First-principles data

r2SCAN+U run on Mn3Na6O10Si2 in P1 finished: mean atomic volume = 13.8 A^3/atom
DFT-HSE06 run on F6GePd in Fm-3m finished: enthalpy of formation = -2.11 eV per atom
r2SCAN+rVV10 run on Y2SbO5 in P-1 finished: mean atomic volume = 13.8 A^3/atom
r2SCAN+rVV10 run on Bi3Cu3Si2 in P1 finished: density = 8.39 g/cm³, energy relative to competing phases = 65 meV/atom, atomization energy per atom = 3.68 eV per atom, electronic density of states at the Fermi level N(EF) = 0.21 per eV per atom